Computed values

PET-OMAD-S (machine-learned potential) run on SrCa2Ga3 (space group No. 123) finished: volume per atom = 25.0 Å³/atom